First-principles data

InSbS3 (space group C2/m) | TASK | theoretical band gap: 1.87 eV
Mn2GeBr6 (space group C2/m), ultrathin sheet, 2 monolayers | HISS | magnetic moment: 1.11 μB per atom
Ru2Co (space group P-3m1), Pd atom occupying a Ru lattice site, 1 out of 18 | r2SCAN meta-GGA (remark: doubtful) | net spin moment of the cell: 20.79 μB
Y2Co2In (space group P4/mbm) | DFT (PBEsol) | formation energy: -0.29 eV per atom